Computed values

| Crystal | Case | Method | Remark | Result |
|---|---|---|---|---|
| Al0.75Sc0.25N (wurtzite), Gd content 4.17% of cation sites | stress-free, one quasi-random Al34Sc12Gd2N48 cell, uniform polarization reversal through the layered hexagonal structure | DFT (r2SCAN) | not checked against measurements | polarisation switching barrier 152.5 meV per formula unit; energy difference between the reversed and initial states at fixed dopant positions 8.4 meV per formula unit |
| elementary step HCOOH* → HCOO* + H* on EtCp-covered Ru(0001) (1.9 EtCp nm⁻²) | 1.59 nm² cell | optB88-vdW//rev-vdW-DF2 | the same calculation in rev-vdW-DF2 missed its lab check on clean surfaces' barriers; any barrier to entering the layer is left out | energy of the activated complex relative to the reactant in the gas phase -0.69 eV |
| gaseous ZrCl3(OEt)⁺ | doublet, cation of: trichloro(ethoxo)zirconium | ωB97X-D3(BJ) | - | zero-point vibrational energy (ZPVE) 1.902 eV |
| adsorbate-free CoSi2(111) cut to expose an intact Si-Co-Si sandwich layer | C atom (bonded to 3 H and Si; one of 3 alike) of intact adsorbed SiMe3(OMe), coverage 0.91 per nm² | r2SCAN ΔSCF on r2SCAN+rVV10 geometries | not checked against measurements | initial-state part of the C 1s shift (relative to C bonded to 3 H and Si in gaseous SiMe3(OMe), after adding the adsorbate-free surface's work function) 1.52 eV |
| reaction MoCp(CO)2(NO)* → MoCp(CO)2* + NO* on Mo(110) precovered with 11.4 H per nm² | 1.75 nm² cell | optB88-vdW//rev-vdW-DF2 | the same calculation in rev-vdW-DF2 missed its lab check on clean surfaces' barriers; an adsorbed state may be short-lived; only an estimate, as no saddle converged | transition-state energy relative to the adsorbed reactant 0.63 eV |
| 4-layer stack of BN in Ab Bc Cb Ba stacking | sites lettered from the bottom, anions in capitals | rev-vdW-DF2 | not checked against measurements | change in average atomic-site electrostatic potential from layer 1 to layer 2 (numbered from the bottom up) 160.8 mV; change in average atomic-site electrostatic potential from layer 2 to layer 3 (numbered from the bottom up) 6.6 mV; change in average atomic-site electrostatic potential from layer 3 to layer 4 (numbered from the bottom up) 105.0 mV |
| 6-atom rhodium cluster supported on β-Si3N4(10-10) bearing 4.5 NH2 and 4.5 NH per square nanometre | lowest form found, unreacted with the surface | rev-vdW-DF2 | the same calculation in r2SCAN+rVV10 missed its lab check; an atom lies within the surface | per-atom dissociation energy of the supported cluster into isolated adatoms 1.65 eV; E_form per atom (vs. bulk metal) 2.12 eV; binding energy per atom relative to free atoms (positive = bound) 3.99 eV; E_4 + E_2 − EN (adsorbed clusters, N the total number of atoms) 3.23 eV; E_3 + E_3 − EN (adsorbed clusters, N the total number of atoms) 4.19 eV |
| amorphous phase of InGaZnO4 (3 K/ps quench) | Ga atom (bonded to 5 O; 2.29 Å from the defect) at an O vacancy holding one H (charge +1; as H on metal; the missing O was bonded to 2 Ga and 2 Zn; nearest metals Zn at 1.6 Å, Zn at 2.2 Å, Ga at 2.3 Å, Ga at 2.6 Å and Ga at 3.5 Å) | DFT (r2SCAN) | not checked against measurements; a learned potential made the glass; without the cell's charged background, about 0.2 eV higher per unit of positive charge; with the core hole its sign may differ | Ga 1s XPS binding energy shift (initial-state approximation) referenced to the mean of all Ga sites in the defect-free film -0.01 eV; initial-state contribution to the Ga 1s binding energy shift, referenced to the same atom with no defect present 0.06 eV |
| interstitial N inside the layer in free-standing monolayer ZrNCl (β) | - | hybrid DFT (HSE06) | such values missed their lab check | (+/-) CTL above the VBM 1.50 eV; (+/-) CTL below the CBM 1.39 eV; ε(+1/-1) − E_vac -5.92 eV |
| amorphous SiO2 with 4.1 OH groups/nm² | Cl atom (in Cl3Si; bonded to Si; one of 3 alike) of the adsorbed product of the step O-H* + Si(nPr)Cl3 → O-SiCl3* + C3H8, coverage 0.69 per nm² | PBEsol ΔSCF on r2SCAN+rVV10 geometries | not checked against measurements; one small patch, and a learned potential made the glass; the surface is metastable, as it has a lower form; the product may have lower forms | core-level Cl 2p3/2 binding-energy shift (relative to Cl bonded to Si in gaseous Si(nPr)Cl3) 0.05 eV |
| AlN(10-10), outermost Al atoms each bonded to one NH2, outermost N atoms each bonded to one H | reaction N-H* + Sn(NMe2)4 → N-Sn(NMe2)3* + HNMe2 (first ligand exchange), 0.93 nm² cell | r2SCAN+rVV10 | crowded by its periodic images | ZPE contribution to the surface reaction barrier Ea, referenced to the adsorbed reactant -0.10 eV; zero-point vibrational contribution to the energy of the activated complex, relative to the separated reactants -0.09 eV |
| clean tungsten (110) surface | reaction HexSH → C6H13S* + H* (by S-H scission; HexSH = hexanethiol), 1.13 nm² cell, gas at 10 Pa | transition-state theory on rev-vdW-DF2//r2SCAN+rVV10 | this method missed its lab check on sticking probabilities; an upper limit; no saddle was found | base-10 logarithm of the per-site net rate in s⁻¹ at 150 °C, assuming no competing reactions 4.4; base-10 logarithm of the per-site net rate in s⁻¹ at 250 °C, assuming no competing reactions 4.3; base-10 logarithm of the per-site net rate in s⁻¹ at 350 °C, assuming no competing reactions 4.3; base-10 logarithm of the per-site net rate in s⁻¹ at 450 °C, assuming no competing reactions 4.3 |